First-principles data

1. Cr2Co2C (R-3m): DFT-r2SCAN mass density 7.367 g/cm3, mean nearest-neighbour distance 2.155 Å, a 2.713 Å, lattice parameter c 24.80 Å, Co-site bond length averaged over the 12 nearest neighbours 2.617 Å
2. Na₂NiCuAs₂ (P6̄m2, No. 187): DFT-PBEsol mass density 4.511 g/cm3, mean nearest-neighbour distance 2.563 Å, a 3.941 Å, lattice parameter c 8.704 Å, Na-site bond length averaged over the 12 nearest neighbours 3.148 Å
3. Sn₄S₃Te (Cmmm, No. 65): DFT-r2SCAN mass density 5.482 g/cm3, mean nearest-neighbour distance 2.930 Å, a 8.408 Å, b lattice parameter 11.92 Å, lattice parameter c 4.222 Å, Sn-site bond length averaged over the 6 nearest neighbours 2.981 Å
4. RuCu5Pd3 (Imm2): DFT-PBEsol mass density 10.63 g/cm3, mean nearest-neighbour distance 2.586 Å, a 3.597 Å, b lattice parameter 8.038 Å, lattice parameter c 7.972 Å, Ru-site bond length averaged over the 12 nearest neighbours 2.632 Å
5. In₂O (R3̄m, No. 166): r2SCAN+D3(BJ) mass density 6.846 g/cm3, mean nearest-neighbour distance 2.410 Å, a 3.172 Å, lattice parameter c 41.02 Å, In-site bond length averaged over the 3 nearest neighbours 2.413 Å; vs observed: In2O (phase not stated): density 6.99 g/cm³
6. Cu₂ZnSiS₃Te (Amm2, No. 38), Cm order with 42% unlike pairs: DFT-PBEsol mass density 4.730 g/cm3, mean nearest-neighbour distance 2.267 Å, a 7.543 Å, b lattice parameter 7.694 Å, lattice parameter c 10.75 Å
7. AgIn (P4mm), started as Cmm2: DFT-r2SCAN mass density 8.856 g/cm3, mean nearest-neighbour distance 2.973 Å, a 3.154 Å, lattice parameter c 12.59 Å, shortest distance between silver and a neighbouring atom 2.886 Å
8. Fe₇Ir₃PdNi₃ (P4mm, No. 99): DFT-PBEsol mass density 12.38 g/cm3, mean nearest-neighbour distance 2.527 Å, a 2.598 Å, lattice parameter c 24.83 Å, Ir-site bond length averaged over the 12 nearest neighbours 2.595 Å
9. La₂Fe₂SiGe₃ (P1, No. 1): DFT-r2SCAN mass density 6.981 g/cm3, mean nearest-neighbour distance 2.503 Å, a 6.135 Å, b lattice parameter 6.138 Å, lattice parameter c 8.377 Å
10. Ge₈H₁₉AlCl₂N₂ (P2₁, No. 4): HSE06+D3 mass density 2.339 g/cm3, mean nearest-neighbour distance 1.605 Å, a 8.947 Å, b lattice parameter 10.74 Å, lattice parameter c 11.42 Å, β (conventional cell) 110.0 °
11. Lu2SSe2 (Imm2): DFT-HSE06 mass density 6.637 g/cm3, mean nearest-neighbour distance 2.730 Å
12. SnPb₂O₄ (Pmc2₁, No. 26): DFT-r2SCAN mass density 7.736 g/cm3, mean nearest-neighbour distance 2.158 Å, a 6.588 Å, b lattice parameter 8.827 Å, lattice parameter c 8.815 Å, Sn-site bond length averaged over the 3 nearest neighbours 2.124 Å
13. MgSnSeTe (P3m1, No. 156): r2SCAN+rVV10 mass density 4.590 g/cm3, mean nearest-neighbour distance 2.732 Å, a 4.243 Å, lattice parameter c 16.22 Å, mean first-shell distance ⟨R⟩ for the Mg site 2.654 Å
14. Cd₂Sn₂Sb₃P (C2, No. 5): DFT-PBEsol mass density 5.630 g/cm3, mean nearest-neighbour distance 2.642 Å, a 13.96 Å, b lattice parameter 6.385 Å, lattice parameter c 6.321 Å, β (conventional cell) 116.0 °
15. CuCo5Ge3 (P63/mcm): DFT-PBEsol mass density 9.345 g/cm3, mean nearest-neighbour distance 2.348 Å, a 6.912 Å, lattice parameter c 4.949 Å, Cu-site bond length averaged over the 14 nearest neighbours 2.603 Å
16. SrPb₂Sb₂ (R3̄m, No. 166): DFT-r2SCAN mass density 6.976 g/cm3, mean nearest-neighbour distance 3.111 Å, a 4.595 Å, lattice parameter c 29.12 Å, Pb-site bond length averaged over the 6 nearest neighbours 3.370 Å
17. Hf₅Ir (C2/m, No. 12): DFT-r2SCAN mass density 14.61 g/cm3, mean nearest-neighbour distance 2.843 Å, a 10.82 Å, b lattice parameter 3.306 Å, lattice parameter c 7.347 Å, β (conventional cell) 110.3 °
18. KNiRhCl₆ (P3̄1c, No. 163): DFT-PBEsol mass density 3.068 g/cm3, mean nearest-neighbour distance 2.414 Å, a 6.070 Å, lattice parameter c 14.02 Å
19. Zr₄Fe₇Ge₆ (Im3̄m, No. 229), +3% biaxial strain in the (001) plane: DFT-r2SCAN mass density 7.423 g/cm3, mean nearest-neighbour distance 2.591 Å, minimum first-shell distance around Fe 2.492 Å, first-shell Fe bond distance (max.) 2.562 Å, εzz (z normal to the (001) plane) -3.692 %
20. V2TeSe6 (C2/m): r2SCAN+rVV10 mass density 5.537 g/cm3, mean nearest-neighbour distance 2.532 Å, a 16.44 Å, b lattice parameter 3.565 Å, lattice parameter c 7.446 Å, β (conventional cell) 104.8 °
21. Zr2OsSi2 (C2/m): DFT-r2SCAN mass density 8.352 g/cm3, mean nearest-neighbour distance 2.533 Å, a 10.06 Å, b lattice parameter 4.040 Å, lattice parameter c 9.547 Å, β (conventional cell) 118.5 °
22. CdTiSi₂O₇ (C2, No. 5): DFT-r2SCAN mass density 4.336 g/cm3, mean nearest-neighbour distance 1.703 Å, a 6.719 Å, b lattice parameter 8.273 Å, lattice parameter c 4.629 Å, β (conventional cell) 102.1 °
23. Ta₃NbW₂Cu₂ (Pmm2, No. 25): DFT-r2SCAN mass density 14.72 g/cm3, mean nearest-neighbour distance 2.738 Å, a 3.250 Å, b lattice parameter 6.516 Å, lattice parameter c 6.020 Å, Cu-site bond length averaged over the 8 nearest neighbours 2.740 Å
24. CoInNi₄ (Pm, No. 6): DFT-PBEsol mass density 9.489 g/cm3, mean nearest-neighbour distance 2.447 Å, a 4.318 Å, b lattice parameter 2.668 Å, lattice parameter c 6.214 Å, β (conventional cell) 92.91 °
25. TlAsP2Te6 (P21): DFT-PBEsol mass density 6.264 g/cm3, mean nearest-neighbour distance 2.548 Å, a 7.125 Å, b lattice parameter 7.762 Å, lattice parameter c 10.61 Å, β (conventional cell) 90.19 °
26. Bi2Se5 (C2/m): rev-vdW-DF2 mass density 6.480 g/cm3, mean nearest-neighbour distance 2.712 Å, a 13.37 Å, b lattice parameter 3.915 Å, lattice parameter c 8.386 Å, β (conventional cell) 108.4 °
27. Hf₂ScN (P6₃/mmc, No. 194): DFT-r2SCAN mass density 9.773 g/cm3, mean nearest-neighbour distance 2.502 Å, a 3.228 Å, lattice parameter c 15.66 Å, Sc-site bond length averaged over the 12 nearest neighbours 3.228 Å
28. Sc₄PdCo₃ (R3̄m, No. 166): DFT-r2SCAN mass density 6.117 g/cm3, mean nearest-neighbour distance 2.662 Å, a 4.464 Å, lattice parameter c 21.86 Å, mean first-shell distance ⟨R⟩ for the Co site 2.866 Å
29. TiBi (Pm3̄m, No. 221): DFT-r2SCAN mass density 9.860 g/cm3, mean nearest-neighbour distance 3.040 Å, a 3.510 Å, Ti-site bond length averaged over the 8 nearest neighbours 3.040 Å
30. Ge₂Ga₂S₅ (P3̄m1, No. 164): r2SCAN+rVV10 mass density 4.325 g/cm3, mean nearest-neighbour distance 2.502 Å, a 3.630 Å, lattice parameter c 14.97 Å, mean first-shell distance ⟨R⟩ for the S site 2.577 Å
31. ZnGaSnAs3 (Imm2): DFT-r2SCAN mass density 5.401 g/cm3, mean nearest-neighbour distance 2.486 Å, a 4.103 Å, b lattice parameter 4.129 Å, lattice parameter c 17.37 Å, As-site bond length averaged over the 4 nearest neighbours 2.518 Å
32. Mn₅Ge (P6̄2m, No. 189): DFT-r2SCAN mass density 8.836 g/cm3, mean nearest-neighbour distance 2.446 Å, a 4.285 Å, lattice parameter c 4.104 Å, Mn-site bond length averaged over the 12 nearest neighbours 2.489 Å